First-principles data

crystal & symmetry & functional & volume [Å³ per atom] \\
\hline
In5BP4Sb2 & Pm & DFT-PBEsol & 25 \\